Computed values

1. molybdenum disilicide [I4/mmm], Cl diffusing interstitially, Cl replacing and ejecting Si, fast direction in (001): r2SCAN+rVV10 + harmonic transition-state theory on rescaled r2SCAN geometries and vibrations (remark: not checked against measurements; one saddle of the network is mostly a move of host atoms, with an assumed prefactor; most of the impurity would be trapped at vacancies, so a measured diffusivity would be lower) base-10 logarithm of the diffusivity D (m²/s) at 100 °C -23.5, base-10 logarithm of the diffusivity D (m²/s) at 400 °C -16.0, base-10 logarithm of the diffusivity D (m²/s) at 800 °C -12.6, effective activation energy of diffusivity, −kB d(ln D)/d(1/T), at 400 °C 1.23 eV, common logarithm of the diffusion frequency factor D₀ in m²/s at 400 °C -6.8
2. tantalum [P42/mnm], B diffusing interstitially, fast-diffusion direction, parallel to the (001) plane: RPBE + harmonic transition-state theory on rescaled r2SCAN geometries and vibrations (remark: the same calculation in r2SCAN missed its lab check on diffusivities) base-10 logarithm of the diffusivity D (m²/s) at 100 °C -19.2, base-10 logarithm of the diffusivity D (m²/s) at 400 °C -13.1, base-10 logarithm of the diffusivity D (m²/s) at 800 °C -10.3, effective activation energy of diffusivity, −kB d(ln D)/d(1/T), at 400 °C 1.00 eV, common logarithm of the diffusion frequency factor D₀ in m²/s at 400 °C -5.6
3. tantalum disilicide [P6222], O diffusing interstitially, fast-diffusion direction, parallel to the (001) plane: r2SCAN + harmonic transition-state theory (remark: not checked against measurements; reaching this path from the most stable site may cost more) base-10 logarithm of the diffusivity D (m²/s) at 100 °C -13.0, base-10 logarithm of the diffusivity D (m²/s) at 400 °C -10.3, base-10 logarithm of the diffusivity D (m²/s) at 800 °C -9.0, effective activation energy of diffusivity, −kB d(ln D)/d(1/T), at 400 °C 0.45 eV, common logarithm of the diffusion frequency factor D₀ in m²/s at 400 °C -6.9